Simulation summary

Compound & Case & Functional & Remark & Defect-induced band-edge shift in cation plane 1 (referenced to E$_{F}$) [eV] & Defect-induced band-edge shift in cation plane 2 (referenced to E$_{F}$) [eV] & Defect-induced band-edge shift in cation plane 3 (referenced to E$_{F}$) [eV] & Defect-induced band-edge shift in cation plane 4 (referenced to E$_{F}$) [eV] & Defect-induced band-edge shift in cation plane 5 (referenced to E$_{F}$) [eV] & Defect-induced band-edge shift in cation plane 6 (referenced to E$_{F}$) [eV] \\
\hline
a shorted capacitor of polar (Pca21) Hf0.5Zr0.5O2 (111) between Ru(0001) electrodes & 6 cation planes thick, ordered alloy, hcp Ru strained to fit the film, abrupt single-domain model, polarization counted from cubic fluorite, polarized from bottom to top, with one O vacancy in the outermost layer at the bottom interface, one per 45 Å², neutral cell, planes counted from the interface that the polarization points away from & r2SCAN+rVV10 & not checked against measurements & -0.02 & -0.13 & -0.08 & -0.05 & -0.03 & -0.01 \\
ferroelectric orthorhombic (Pca2_1) Hf$_{0.5}$Zr$_{0.5}$O$_{2}$(111) sandwiched between short-circuited Rh(111) electrodes & 6 cation planes thick, ordered alloy, fcc Rh strained to fit the film, abrupt single-domain model, polarization counted from cubic fluorite, polarized from bottom to top, with one O vacancy just above cation plane 5 from the bottom (by its place in the cubic fluorite), on a site that is threefold in the bulk, one per 45 Å², neutral cell, planes counted from the interface that the polarization points away from & r2SCAN+rVV10 & not checked against measurements; the defect is spread over several sites & -0.13 & -0.26 & -0.40 & -0.55 & -0.72 & 0.00 \\